Calculated properties

With r2SCAN+rVV10 with independent particles and HSE06's gap, where absorption reaches 1 per μm, we obtain for AuCsTe in Pmma (gap: HSE06, wavelength: 589, thickness: 500) an optical absorption edge taken at α = 1 μm⁻¹ of 2.29 eV.
With r2SCAN+U with independent particles and r2SCAN+U's gap, where absorption reaches 1 per μm, we obtain for Co2F12Na5 in P1 (gap: own, wavelength: 589, thickness: 500) (remark: by direct transitions alone, 0.13 eV above the indirect gap) an optical absorption edge taken at α = 1 μm⁻¹ of 1.40 eV.
With r2SCAN+rVV10 with independent particles and HSE06's gap, where absorption reaches 1 per μm, we obtain for CuLuPbS3 in Cmcm (gap: HSE06, wavelength: 589, thickness: 500) (remark: by direct transitions alone, 0.41 eV above the indirect gap) an optical absorption edge taken at α = 1 μm⁻¹ of 2.72 eV.
Calculations on Mg4FeH6 in Cmmm (gap: HSE06, wavelength: 589, thickness: 500) with r2SCAN with independent particles and HSE06's gap, where absorption reaches 1 per μm (remark: by direct transitions alone, 0.17 eV above the indirect gap) yield an optical absorption edge taken at α = 1 μm⁻¹ of 1.58 eV.